According to PBEsol, Reuss's bound at 300 K, Hf$_{4}$Zr$_{4}$N (space group P3m1) has a Reuss bulk modulus at 300 K by PBEsol of 116 GPa.